| crystal | case | method | remark | result |
|---|---|---|---|---|
| In-substituted α-Ga2O3 (R-3c) ([In] = 1.3×10²¹ cm⁻³, 3.12% of Ga sites) | periodic neutral impurities, r2SCAN lattice of the undoped host | r2SCAN | not checked against measurements | mean linear strain ε_lin if the fixed-cell constraint were released 0.313 %; relative change in lattice parameter c on relaxing the cell 0.249 %; lattice strain ε_⊥c for an unconstrained cell 0.345 %; linear lattice strain per unit dopant concentration 2.42 Å^3; calculated ΔE_g from dopant-induced strain only -0.106 eV |
| Se-doped SiGe (F-43m, 7.3×10²⁰ cm⁻³, 3.12% of Ge sites substituted) | periodically doped ordered alloy, neutral impurities, r2SCAN cell parameters from before doping | r2SCAN | not checked against measurements | mean linear strain ε_lin if the fixed-cell constraint were released 0.109 %; linear lattice strain per unit dopant concentration 1.49 Å^3; calculated ΔE_g from dopant-induced strain only 0.005 eV |
| 4H-SiC (P63mc) with Mn on 1.56% of the Si sites (7.6×10²⁰ cm⁻³) | periodic array of neutral dopants, site beside 4 C (quasi-cubic), at the undoped r2SCAN lattice, site symmetry 3m | r2SCAN | not checked against measurements; another form is close in energy, and other methods may prefer it | mean linear strain ε_lin if the fixed-cell constraint were released 0.076 %; relative change in lattice parameter c on relaxing the cell -0.001 %; lattice strain ε_⊥c for an unconstrained cell 0.114 %; linear lattice strain per unit dopant concentration 1.00 Å^3; calculated ΔE_g from dopant-induced strain only 0.006 eV |
| Al-doped ZnSe (F-43m, 3.4×10²⁰ cm⁻³, 1.56% of Zn sites substituted) | periodic neutral impurities, r2SCAN lattice of the undoped host | r2SCAN | not checked against measurements | mean linear strain ε_lin if the fixed-cell constraint were released 0.156 %; linear lattice strain per unit dopant concentration 4.53 Å^3; calculated ΔE_g from dopant-induced strain only -0.020 eV |
| Cl-doped 2H-MoSe2 (P63/mmc, 6.25% of Se sites substituted, 2.0×10²¹ cm⁻³) | bulk, supercell model with neutral dopants, fixed undoped r2SCAN+rVV10 lattice, Wyckoff site symmetry 3m | r²SCAN+rVV10 | not checked against measurements; another form is close in energy, and other methods may prefer it; rough, as the carriers share unlike valleys | mean linear strain ε_lin if the fixed-cell constraint were released -0.139 %; relative change in lattice parameter c on relaxing the cell -0.344 %; lattice strain ε_⊥c for an unconstrained cell -0.036 %; linear lattice strain per unit dopant concentration -0.69 Å^3; calculated ΔE_g from dopant-induced strain only -0.017 eV |
| InSb (F-43m) with O on 1.56% of the Sb sites (2.3×10²⁰ cm⁻³) | periodic array of neutral dopants, at the undoped r2SCAN+rVV10 lattice | r2SCAN | not checked against measurements | mean linear strain ε_lin if the fixed-cell constraint were released -0.316 %; linear lattice strain per unit dopant concentration -14.02 Å^3; calculated ΔE_g from dopant-induced strain only 0.058 eV |
| 2H-phase WS2 (P63/mmc) with 1.56% Cl-for-S substitution (dopant concentration 5.7×10²⁰ cm⁻³) | bulk layered crystal, periodic array of neutral dopants, at the undoped r2SCAN+rVV10 lattice, site symmetry m | r²SCAN+rVV10 | not checked against measurements; another form is close in energy, and other methods may prefer it | mean linear strain ε_lin if the fixed-cell constraint were released 0.053 %; relative change in lattice parameter c on relaxing the cell 0.115 %; lattice strain ε_⊥c for an unconstrained cell 0.022 %; linear lattice strain per unit dopant concentration 0.93 Å^3; calculated ΔE_g from dopant-induced strain only 0.006 eV |
| BAs (F-43m) with Ge on 3.12% of the As sites (1.1×10²¹ cm⁻³) | periodic array of neutral dopants, at the undoped r2SCAN lattice | r2SCAN | not checked against measurements | mean linear strain ε_lin if the fixed-cell constraint were released -0.001 %; linear lattice strain per unit dopant concentration -0.01 Å^3; calculated ΔE_g from dopant-induced strain only 0.000 eV |
| Zr-doped GaAs (F-43m, 6.25% of Ga sites substituted, 1.4×10²¹ cm⁻³) | periodic neutral impurities, r2SCAN lattice of the undoped host | r2SCAN | - | mean linear strain ε_lin if the fixed-cell constraint were released 0.652 %; linear lattice strain per unit dopant concentration 4.75 Å^3 |
| Si-doped AlAs (F-43m, 3.4×10²⁰ cm⁻³, 1.56% of As sites substituted) | periodic neutral impurities, r2SCAN lattice of the undoped host | r2SCAN | not checked against measurements | mean linear strain ε_lin if the fixed-cell constraint were released 0.022 %; linear lattice strain per unit dopant concentration 0.64 Å^3; calculated ΔE_g from dopant-induced strain only 0.001 eV |
| I-doped CdTe (F-43m, 2.3×10²⁰ cm⁻³, 1.56% of Te sites substituted) | neutral dopants in a periodic supercell, undoped r2SCAN+rVV10 lattice parameters | r2SCAN | not checked against measurements | mean linear strain ε_lin if the fixed-cell constraint were released 0.179 %; linear lattice strain per unit dopant concentration 7.94 Å^3; calculated ΔE_g from dopant-induced strain only -0.017 eV |
| Mg-doped AlP (F-43m, 7.6×10²⁰ cm⁻³, 3.12% of Al sites substituted) | periodic neutral impurities, r2SCAN lattice of the undoped host | r2SCAN | not checked against measurements | mean linear strain ε_lin if the fixed-cell constraint were released 0.181 %; linear lattice strain per unit dopant concentration 2.37 Å^3; calculated ΔE_g from dopant-induced strain only 0.010 eV |
| bulk GaN (P63mc) in which tin occupies 2.78% of the nitrogen positions (impurity density 1.2×10²¹ cm⁻³) | periodic neutral impurities, r2SCAN lattice of the undoped host | r2SCAN | not checked against measurements | mean linear strain ε_lin if the fixed-cell constraint were released 0.997 %; relative change in lattice parameter c on relaxing the cell 1.266 %; lattice strain ε_⊥c for an unconstrained cell 0.862 %; linear lattice strain per unit dopant concentration 8.16 Å^3; calculated ΔE_g from dopant-induced strain only -0.214 eV |
| InN (P63mc) with Te on 6.25% of the N sites (2.0×10²¹ cm⁻³) | periodic array of neutral dopants, at the undoped r2SCAN lattice | r2SCAN | not checked against measurements | mean linear strain ε_lin if the fixed-cell constraint were released 1.979 %; relative change in lattice parameter c on relaxing the cell 2.472 %; lattice strain ε_⊥c for an unconstrained cell 1.733 %; linear lattice strain per unit dopant concentration 9.87 Å^3 |
| I-doped ZnSe (F-43m, 6.9×10²⁰ cm⁻³, 3.12% of Se sites substituted) | periodic neutral impurities, r2SCAN lattice of the undoped host | r2SCAN | not checked against measurements; rough, as the carriers share unlike valleys | mean linear strain ε_lin if the fixed-cell constraint were released 0.620 %; linear lattice strain per unit dopant concentration 9.02 Å^3; calculated ΔE_g from dopant-induced strain only -0.080 eV |
| MgZnO2 (Pmc21) with W on 12.5% of the Zn sites (2.6×10²¹ cm⁻³) | ordered alloy, periodic array of neutral dopants, at the undoped r2SCAN lattice, site symmetry m | r2SCAN | not checked against measurements; the host is distorted throughout the cell; another form is close in energy, and other methods may prefer it | mean linear strain ε_lin if the fixed-cell constraint were released 0.654 %; Δa/a₀ on relaxing the cell 0.809 %; Δb/b₀ on relaxing the cell -0.202 %; relative change in lattice parameter c on relaxing the cell 1.354 %; linear lattice strain per unit dopant concentration 2.47 Å^3; calculated ΔE_g from dopant-induced strain only -0.063 eV |
| AlAs (F-43m) with Ge on 6.25% of the As sites (1.4×10²¹ cm⁻³) | periodic array of neutral dopants, at the undoped r2SCAN lattice | r2SCAN | not checked against measurements | mean linear strain ε_lin if the fixed-cell constraint were released 0.125 %; linear lattice strain per unit dopant concentration 0.91 Å^3; calculated ΔE_g from dopant-induced strain only 0.006 eV |
| Zn-doped GaP (F-43m, 3.9×10²⁰ cm⁻³, 1.56% of Ga sites substituted) | periodic neutral impurities, r2SCAN lattice of the undoped host | r2SCAN | not checked against measurements | mean linear strain ε_lin if the fixed-cell constraint were released -0.019 %; linear lattice strain per unit dopant concentration -0.48 Å^3; calculated ΔE_g from dopant-induced strain only -0.001 eV |